1. otherwise hydrogen-covered silicon (110) surface, reaction H2O(g) → OH* + H* (dissociative adsorption) at two top atoms that surface each other across a trough (bare Si and bare Si), 1.25 nm² cell: RPBE//r2SCAN+rVV10 (remark: not checked against measurements) adsorption energy before reaction (negative if bound) 0.02 eV, reaction energy (from the separated reactants to the product) -2.39 eV